DFT results

CaSbO3 (C2/m) / r2SCAN meta-GGA (remark: without LO-TO splitting) / highest zone-center phonon 639 cm⁻¹
Mo₂CrRuN₄ (#164), P3̄m1-type order, 9% pairs of dissimilar atoms / HSE06 hybrid DFT (remark: doubtful: it includes the strain energy of another functional's geometry) / formation energy 0.11 eV per atom
Sr4GeSeI2 (P2/m) / r2SCAN+D3(BJ) / onset of strong absorption (10 per μm) 1.539 eV / reflectance at 589 nm 24.14 % / refractive index at 589 nm 2.677 / extinction coefficient at 589 nm 0.772 / refractive index at 193 nm 2.116 / extinction coefficient at 193 nm 1.195
Sn₆Ge₅Pb (#156) / DFT (PBEsol) / density of states within about 0.4 eV of the Fermi level 0.218 states/eV per atom
ZnCdTe2 (R3m) / r2SCAN meta-GGA / electron effective mass 0.10 electron masses
ZnO (P3m1) / DFT (PBEsol) / hole mass (harmonic mean over directions) 0.391 m_e / median energy of the optical transitions 5.946 eV; vs measured: ZnO (wurtzite, P63mc): hole mass 0.59 m_e
Cu₂ZnCdGa₂S₆ (#1), (001) in-plane biaxial strain of -2.4% / GW (G0W0@PBE) / calculated band gap 1.11 eV
MoSn₂O₆ (#136) / DFT-LDA / magnetic moment 0.14 μB per atom
Ga₇NP₆ (#119) / PET-MAD-S 1.6+D3(BJ) (machine-learned potential) / formation energy -0.45 eV per atom
ZrIrAs (#129) / DFT (PBEsol) / volume 19.7 Å³ per atom
MnVB6 (Cm) / DFT (PBEsol) / magnetic moment 0.09 μB per atom
InSb (C2/m) / r2SCAN meta-GGA / lattice constant a 5.363 Å / lattice constant b 4.067 Å / lattice constant c 5.021 Å / density 7.224 g/cm³ / mean distance to the nearest neighbour 3.231 Å / β of the conventional cell 96.70 °; vs measured: InSb (zincblende, F-43m): density 5.8 g/cm³ (300 K)
BaTiS₄ (#15), (100) in-plane biaxial strain of +1% / r2SCAN meta-GGA / longest distance from S to its first shell of neighbours 2.231 Å / strain normal to the (100) plane -0.727 %
C₄H₁₀N₂S₄ (#14) / r2SCAN+D3(BJ) (remark: doubtful) / hole mass (harmonic mean over directions) 1.322 m_e
CdPb4Se5 (I4/mmm) / DFT-LDA / calculated band gap 0.23 eV
ZrV₂S (#63), lattice parameters set to ZrTi₂S values / optB88-vdW / density of states within about 0.2 eV of the Fermi level 0.643 states/eV per atom
LiAuH₂ (#166) / r2SCAN+D3(BJ) / electron effective mass 0.12 electron masses
Fe₂AlGe (#42) / PET-OMat-S (machine-learned potential) / volume 11.8 Å³ per atom
Sc3As2Se (P63/mmc), +3% uniaxial strain along [0001], other dimensions held / vdW-DF-cx / calculated band gap 0.00 eV
UTcC2 (Pnma), +1.5% shear strain between [001] and [100] / r2SCAN meta-GGA / mean distance to the nearest neighbour 2.170 Å / shortest distance from U to its first shell of neighbours 2.356 Å / longest distance from U to its first shell of neighbours 2.494 Å
HfSnPtTe₆ (#156), external pressure of 3 GPa / rev-vdW-DF2 / density of states within about 0.2 eV of the Fermi level 0.466 states/eV per atom
GeSi8C (R3m) / DFT (PBEsol) / volume 18.3 Å³ per atom
Ti₂MnIr₂PdSn₂ (#115) / mBEEF (remark: doubtful: it includes the strain energy of another functional's geometry) / formation energy -0.52 eV per atom
Cu₃NO₄ (#164) / rev-vdW-DF2 (remark: doubtful: the gap is so narrow that the bands may be crossed or inverted) / calculated band gap 0.08 eV